When Pd10CdNi (C2/m) is calculated with DFT-HSE06, the enthalpy of formation is -0.23 eV atom⁻¹.
We ran DFT-r2SCAN on monoclinic Li$_{3}$Al$_{2}$GaO$_{6}$ (Cm) and found that its enthalpy of formation is -2.46 eV atom⁻¹.
When tetragonal MgRhZn (I4/mmm) is calculated with DFT-HSE06 (remark: doubtful: it includes the strain energy of another functional's geometry), the enthalpy of formation is -0.45 eV atom⁻¹.
We ran rMS-RPBEl on a sheet of Sb2S2Te (R-3m) (1 layer) (remark: doubtful: it includes the strain energy of another functional's geometry) and found that its enthalpy of formation is -0.08 eV atom⁻¹.